Ga$_{4}$Zn$_{3}$IrLa$_{2}$ (P$\bar{4}$m2, No. 115) | DFT-r2SCAN | permittivity at 633 nm (ε1) -6.7 | permittivity at 633 nm (ε2) 21